DFT results

N_O in a-InGaZnO4 (cooling rate 3 K/ps) (at an O site with original In–O bond lengths of 2.06, 2.09 and 2.10 Å) was studied in HSE06 (relaxed in HSE06) (remark: a learned potential made the glass; not checked against measurements, and a related check on crystals missed; the RPA puts such levels lower in energy; one site in one model), where its (1+/1-) level's depth below the conduction band minimum equals 0.84 eV.